Zr3Si2Ge in C2/c
functional: r2SCAN meta-GGA
avg. distance from Si to its 9 NNs: 2.734 Å
avg. distance from Ge to its 9 NNs: 2.750 Å

Mg2Sc4Sn3Si in Amm2
functional: r2SCAN meta-GGA
avg. distance from Si to its 9 NNs: 2.857 Å